Within r2SCAN meta-GGA, CoSn$_{3}$Y$_{3}$ (space group C2/m, monoclinic) is found to have a sizes of spin moments (with spin-orbit coupling, Co) of 1.59 μB.
Ta4V2Si3C3 (space group C2/c) was studied in r2SCAN meta-GGA, where its sizes of spin moments (with spin-orbit coupling, V) equals 0.30 μB.
Ba$_{2}$F$_{2}$MnTe$_{2}$ (space group P$\bar{4}$m2, tetragonal) was studied in r2SCAN+rVV10, where its sizes of spin moments (with spin-orbit coupling, Mn) equals 4.30 μB.
Within r2SCAN+U+rVV10, Ge$_{2}$I$_{6}$Mn (space group P$\bar{3}$1m, trigonal) is found to have a sizes of spin moments (with spin-orbit coupling, Mn) of 4.62 μB.
Within r2SCAN meta-GGA, Fe$_{2}$Hf$_{3}$Nb (space group P4/mmm, tetragonal) is found to have a sizes of spin moments (with spin-orbit coupling, Fe) of 1.23 μB.
Within r2SCAN meta-GGA, C$_{2}$FeNp (space group Amm2, orthorhombic) is found to have a sizes of spin moments (with spin-orbit coupling, Np) of 3.03 μB and a sizes of spin moments (with spin-orbit coupling, Fe) of 1.58 μB.
CuFe$_{4}$Pt$_{15}$ (space group P4/mmm, tetragonal) was studied in r2SCAN meta-GGA, where its sizes of spin moments (with spin-orbit coupling, Fe) equals 3.58 μB.
Am$_{3}$Ba$_{4}$NaO$_{12}$ (space group Im$\bar{3}$m, cubic) was studied in r2SCAN meta-GGA, where its sizes of spin moments (with spin-orbit coupling, Am) equals 3.56 μB.